Calculated properties

NbPd<sub>3</sub>Au<sub>5</sub> [Imm2, no. 44]
functional: MS0
remark: doubtful: the average over energy may be far from the value at the Fermi level itself, and can even change the other way
electronic density of states near the Fermi level (within about 0.2 eV): 0.732 states/eV per atom